gaseous Sn(NiPr2)4 by PBE0-D3(BJ) → smallest Sn-N interatomic distance, central atom to ligand 2.038 Å, maximum Sn-N distance between the central atom and its ligands 2.050 Å, partial charge on the central Sn from IAO population analysis 1.41 e, Q_Bader of the central Sn 2.17 e
second transition state in the aqueous cleavage of the Si-N bond of Si(NH2)2(OH)-NHSiH3 (a cluster model of silicon nitride) by OH⁻ with N(CH3)4⁺, 3 further explicit waters, etchant at 1 mol/L, its parts already together, associative path; at this point: H transfer by B3LYP-D4/C-PCM → Si–N distance to the leaving group 1.970 Å, abs(ν_imag) 957 cm-1
reaction NH* + O* → OH* + N* on Si-terminated C54-TiSi2(111) by r2SCAN+rVV10//rev-vdW-DF2 (remark: the same calculation in rev-vdW-DF2 missed its lab check) → barrier height from the separately adsorbed reactants 0.64 eV
single Sn adatom on a free-standing pristine 1H-MoS₂ monolayer by RPBE on r2SCAN+rVV10 geometries (remark: not checked against measurements; assumes that the spin changes freely) → barrier to cross the sheet from its landing position 6.56 eV
H + Sr system (two neutral atoms in free space), lowest-lying state found, measured from the free-atom dissociation limit by scalar-relativistic MP2 (remark: not checked against measurements; less sure, as one determinant describes the pair poorly) → energy relative to the separated atoms at R = 0.8 Å 27.21 eV
gaseous Ga(iPr)3, name: triisopropylgallium by binary-encounter-Bethe (BEB) theory on Hartree-Fock orbitals with an ωB97M-V threshold (remark: not checked against measurements) → total electron-impact ionization cross section at 10 eV 0.643 Å², total electron-impact ionization cross section at 12 eV 1.38 Å², total electron-impact ionization cross section at 15 eV 3.63 Å², total electron-impact ionization cross section at 20 eV 9.77 Å², total electron-impact ionization cross section at 30 eV 18.8 Å², total electron-impact ionization cross section at 50 eV 26.4 Å²
chromium-doped wurtzite AlN (25% of cation sites), zero external stress, random alloy modelled by one Al₃₆Cr₁₂N₄₈ SQS by HSE06 (remark: the same calculation in r2SCAN+rVV10 missed its lab check) → thickness-extensional coupling factor squared, k_t² 16.3 %
deprotonation of [Pt(OH)₂(H₂O)₄]²⁺ in water to give [Pt(OH)₃(H₂O)₃]⁺ and H⁺ by LC-ωPBE-D3(BJ)/SMD//B3LYP-D4 with no outer waters and a literature proton hydration energy (remark: the same calculation in ωB97M-V/SMD missed its lab check; the method's mean absolute error on like measurements is 4.1 log units) → acidity constant pK_a at 25 °C -6.2
2nd TS for Si-Sn cleavage with HF₂⁻(aq) as the etching species and the Si(OH)₃-SnH₃ cluster standing in for SiGeSn, 3 further explicit waters, etchant at 1 mol/L, associative path; at this point: Si-Sn breaks by B3LYP-D4/C-PCM → Si–Sn distance to the leaving group 3.069 Å, abs(ν_imag) 87 cm-1
gas-phase dissociative ionization e⁻ + Zn(NEt2) → Zn⁺ + NEt2 + 2 e⁻ by PBE0-D3(BJ)//ωB97X-D3(BJ) (remark: not checked against measurements) → 0 K thermochemical threshold energy 9.72 eV
cubic boron monoarsenide, B-site Sb, charge state +2, free-carrier scattering neglected by r2SCAN + T-matrix and Boltzmann transport (remark: this method missed its lab check on dopants that give free carriers) → lattice thermal conductivity (LTC) with 1 × 10^17 defects/cm^3 at room temperature 1420 W/(m K), phononic thermal conductivity at room temperature with 1 × 10¹⁸ defects per cubic centimeter 1190 W/(m K), 300 K lattice thermal conductivity at a defect density of 1E19 cm-3 542 W/(m K), 300 K lattice thermal conductivity at a defect density of 1E20 cm-3 143 W/(m K), lattice thermal conductivity κL (300 K, 1e21 defects/cm³) 42.9 W/(m K)
short-circuited W(110)/wurtzite GaN(0001)/W(110) capacitor, 8 cation planes thick, bcc W strained to fit the film, single domain by r2SCAN+rVV10 (remark: not checked against measurements; an interface reacted; a band edge is near the Fermi level in r2SCAN+rVV10, so carriers may spill into the film) → bulk-normalized out-of-plane polarization at the film's midplane 102 %
β-carborundum, C-site Au, charge state +3, free-carrier scattering neglected by PBEsol (partly with r2SCAN force constants) + T-matrix and Boltzmann transport (remark: the same calculation in r2SCAN missed its lab check on dopants that give free carriers; the defect's scattering is probably a little low; rough, as it's largely extrapolated to long waves; from a small supercell, whose images affect the defect strongly) → lattice thermal conductivity κL (300 K, 1e21 defects/cm³) 34.4 W/(m K)
gaseous Y(MeCp)2⁻, singlet, anion of: bis(methylcyclopentadienyl)yttrium by ωB97X-D3(BJ) → shortest distance from the central yttrium atom to a ligand carbon atom 2.654 Å, center-to-ligand d_max(Y–C) 2.659 Å, MeCp-Y-MeCp angle 129 degrees
clean TiN(100) surface, reaction MoCl5 → MoCl4* + Cl* at a full inhibitor layer of pivalic acid (bound by tBuCOOH → C5H9O2* + ½ H2; 3.9 per nm²), 1.78 nm² supercell, gas pressure 10 Pa by transition-state theory on optB88-vdW//r2SCAN+rVV10 (remark: not checked against measurements; a product has no bond to the surface, and might desorb; an unconfirmed saddle; each molecule is taken to wait as the bound ion; the reference layer relaxed to a lower form; with estimated vibrations) → log10 kr (reverse reaction, kr in s⁻¹) at 400 °C -1.3
LiAg₂Ge (space group #225) by RPBE (remark: not checked against measurements) → Drude plasma frequency squared, (ħω_p,D)² 36.1 eV²
AlBrCl₃* -> AlBrCl₂* + Cl* on γ-TiAl(110) with Al termination by rev-vdW-DF2 (remark: DFT didn't follow the whole path) → stretched Al-Cl bond length in the TS geometry (bond breaking) 2.36 Å, magnitude of the TS imaginary frequency with the slab atoms held fixed 87 cm-1, net charge on the adsorbate at the saddle point (Bader partitioning) -1.16 e, ZPE difference between transition state and initial state 0.00 eV
gas-phase reaction Ru(tmm)(CO)2 + Si(OH)(CH3)(OSiH3)2 → RuH(OSi(CH3)(OSiH3)2)(tmm)(CO)2, second reactant: a molecular model of a silanol beside a methyl; surface modeled: a low-k organosilicate; tmm: trimethylenemethane by ωB97M-V//ωB97X-D3(BJ) → singlet-path transmission coefficient κ (Eckart tunneling, highest TS, 100 °C) 1, singlet-path transmission coefficient κ (Eckart tunneling, highest TS, 200 °C) 1, singlet-path transmission coefficient κ (Eckart tunneling, highest TS, 300 °C) 1, singlet-path transmission coefficient κ (Eckart tunneling, highest TS, 400 °C) 1
*C₂H₅ → *C₂H₄ + *H on RuAl(100) (Al-terminated) by rev-vdW-DF2 (remark: this method missed its lab check) → ETS − EIS, with the adsorbed reactant as initial state 1.22 eV
clean Cu(111) surface after uptake of 4.6 F atoms/nm², reaction F(g) → F(surface), surface unit cell of 0.66 nm² by RPBE//r2SCAN+rVV10 (remark: r2SCAN+rVV10 missed its lab check) → integral reaction energy at this coverage, averaged from zero coverage -3.42 eV
cuprite red copper oxide, Cu-site Pd by HSE06 → distance between Pd and its nearest neighbor O in the +1 charge state 1.98 Å, Pd off-site displacement, q = +1 0.00 Å, distance between Pd and its nearest neighbor O in the 0 charge state 2.03 Å, Pd off-site displacement, q = 0 0.00 Å, distance between Pd and its nearest neighbor O in the -1 charge state 2.06 Å, Pd off-site displacement, q = -1 0.01 Å
a-In–Ga–Zn–O with cation ratio In:Ga:Zn = 5:1:6, O atom (neighbours Zn at 1.96 Å (which has 4 O), In at 2.11 Å (6 O), Zn at 2.13 Å (5 O), In at 2.14 Å (4 O); 3.0 Å from the defect) at an O vacancy (charge +1; the missing O was bonded to 3 In and 1 Zn; nearest metals Zn at 1.8 Å, In at 2.3 Å, In at 2.5 Å, In at 2.8 Å and In at 2.9 Å) by r2SCAN (remark: a learned potential made the glass; it may ionize in a larger cell; this form is never the stable one in HSE06) → local s spin magnetization inside the PAW sphere 0.007 electrons, p component of the local spin magnetization in the PAW sphere 0.070 electrons
beta-trisilicon tetranitride, Si-site C complexed with Si-site Al, charge 0, spin 1/2, about C1 symmetry, nucleus: Si with 4 N at 1.72 to 1.74 Å, 1.72 Å from the atom with the most spin, the lower in isotropic coupling's size of 2 such by HSE06 (remark: the isotropic part lacks core polarization) → ²⁹Si Fermi contact term 29.8 MHz, ²⁹Si anisotropic HFCC A_aniso (A∥ = A_iso + 2A_aniso) -0.78 MHz
Si(OSiH₃) + Cl channel of gas-phase SiCl(OSiH₃) dissociation by B2GP-PLYP-D3(BJ)//ωB97X-D3(BJ) (remark: not checked against measurements) → bond dissociation energy (BDE) at 0 K 4.60 eV